crystal	symmetry	system	functional	remark	result
an adlayer of atomic Rh on Rh(100)	-	1.16 nm² cell	r2SCAN+rVV10//rev-vdW-DF2	not checked against measurements; lies above a mixture of thinner and denser layers in rev-vdW-DF2	adsorbate formation energy averaged over the layer, 3.4 nm⁻², taking Rh(s) as the zero of energy for Rh 0.36 eV; adsorbate formation energy averaged over the layer, 5.2 nm⁻², taking Rh(s) as the zero of energy for Rh 0.36 eV; adsorbate formation energy averaged over the layer, 6.9 nm⁻², taking Rh(s) as the zero of energy for Rh 0.23 eV; adsorbate formation energy averaged over the layer, 8.6 nm⁻², taking Rh(s) as the zero of energy for Rh 0.20 eV; adsorbate formation energy averaged over the layer, 10.3 nm⁻², taking Rh(s) as the zero of energy for Rh 0.14 eV; adsorbate formation energy averaged over the layer, 12.0 nm⁻², taking Rh(s) as the zero of energy for Rh 0.08 eV
ZnInGaO4	R3m	As on O's site, ordered model, (1 Ga + 3 Zn)-coordinated O site, charge -1, no free-carrier scattering, 1e20 defects/cm³, averaged over directions	r2SCAN + T-matrix and Boltzmann transport	this method missed its lab check on dopants that give free carriers; the change in the bonds probably reaches beyond the atoms calculated; the real, disordered material conducts heat much less well	κL (300 K, defect mass perturbation only) 22.3 W m⁻¹ K⁻¹
a-InGaZnO (In:Ga:Zn = 1:4:1)	-	O atom (bonded to 3 Ga at 1.83 to 2.10 Å), pristine structure from quench run 4	r2SCAN meta-GGA	such values missed their lab check; a learned potential made the glass	electric quadrupole coupling constant C_Q of the O-17 nucleus 5.50 MHz; asymmetry parameter of the nuclear quadrupole interaction 0.26
uncovered (110) face of molybdenum	-	O atom (bonded to C and Hf, and to Mo of the surface; one of 3 alike) of intact adsorbed Hf(OiPr)4, surface coverage 0.65 nm⁻²	r2SCAN on r2SCAN+rVV10 geometries	-	initial-state Bader charge of O (no core hole) -1.23 e; Q_Bader of O (final state, incl. core-hole charge) -0.76 e; Bader electrons gained by the adsorbate upon core-hole creation (overestimates the charge transfer) 0.56; range of initial-state O 1s core-level shifts among like atoms (max − min) 0.32 eV
H-capped Ge(111) (H:Ge = 1:1 in the top layer) carrying 0.8 adsorbed O per nm²	-	removal of one surface atom as GeO(g), in-plane supercell area: 1.25 nm2	HSE06//r2SCAN+rVV10	not checked against measurements; an upper bound	lowest-energy removal cost among the sites examined, any ligands taken off the surface 4.22 eV
near-interface Ge dangling bond backed by three Ge, HfO2 on Ge(001)	-	0.7 Å into the Ge from interface 2, the lower (001) face of Ge against HfO2, total charge +1, reaction: Ge-H → bare Ge + H in a nearby bond	HSE06 + transition-state theory with a kT/h prefactor	one path at one site in one model; an end point may not be fully relaxed; the path dips below its end; a carrier stays in the bands, so the reacting atoms have another charge; not checked against measurements	log10 of the ZPE-corrected reverse rate constant in s⁻¹ at 125 °C 9.3; log10 of the ZPE-corrected reverse rate constant in s⁻¹ at 400 °C 11.0
zinc-blende TeZn	-	Mg_Zn defect, neutral, defect concentration 1 × 10²⁰ cm⁻³	r2SCAN + T-matrix and Boltzmann transport	this method missed its lab check; the change in the bonds probably reaches beyond the atoms calculated	200 K lattice thermal conductivity 24.9 W m⁻¹ K⁻¹; 400 K lattice thermal conductivity 11.8 W m⁻¹ K⁻¹; 600 K lattice thermal conductivity 7.27 W m⁻¹ K⁻¹
O2Ru	P42/mnm, #136	C_i defect, another low-energy site, C next to 3 O, host Ru displaced off lattice sites, 1.12 Å from the nearest ideal Ru site	r2SCAN meta-GGA	run without spin, though r2SCAN would give the crystal moments	Bader charge on C 2.30 e; QTAIM atomic basin volume of C 2.8 Å^3